DFT results

Compound; Symmetry; Case; Method; Result
SnS2; -; sheet; LDA; average two-dimensional elastic modulus E2D 73.43 N/m
Pt4Co2PdNi; Amm2, #38; -; PBEsol; total magnetic moment per atom 0.79 Bohr magnetons per atom